DFT results

PdAuIn2 (No. 164) (+3% biaxial strain in the (0001) plane) was studied in DFT-HSE06, where its lowest optical phonon at the zone centre (negative if imaginary) equals 72.98 cm⁻¹.

Au3CuAg2 (No. 12) (-1.5% uniaxial strain along [010]) was studied in HSE12s+SOC, where its density of states within about 0.2 eV of the Fermi level equals 0.204 states/eV per atom, its energy relative to the unstrained cell equals 0.784 meV/atom and its uniaxial stress, positive in tension equals -1.056 GPa.

RhCuTe4 (No. 10) (at 2 GPa) was studied in DFT-r2SCAN, where its longest distance from Te to its first shell of neighbours equals 2.992 Å and its change in volume equals -5.303 %.

Cs2HgS2 (No. 139) was studied in DFT-PBEsol (remark: without LO-TO splitting), where its highest zone-center phonon frequency equals 372 cm⁻¹.